Computed values

CuC3N3H4Cl [P-1, #2] was studied in r²SCAN+rVV10, where its depth of the self-trapped hole's level equals 0.70 eV and its hole self-trapping energy equals 0.309 eV.